## hydroxyl-covered monoclinic HfO2(-111) with OH densities of 2.3 nm⁻² (terminal) and 2.3 nm⁻² (bridging), Ge atom (in Cl3Ge; bonded to 3 Cl, and to 3 O of the surface) of reacted GeCl4 (split into Cl3Ge (on Hf and O) and Cl (on Hf)), 0.76 nm⁻² coverage
r2SCAN ΔSCF on r2SCAN+rVV10 geometries results
remark: not checked against measurements; a 3p hole stands in for the 3d one; other products may be lower
Ge 3d5/2 BE shift from Ge with 4 bonded Cl neighbors in GeCl4 vapor: -2.61 eV
initial-state contribution to the Ge 3d5/2 core-level shift relative to Ge bonded to 4 Cl in gas-phase GeCl4: -1.18 eV
final-state component ΔE_final of the Ge 3d5/2 shift from Ge bonded to 4 Cl in GeCl4 gas: -1.43 eV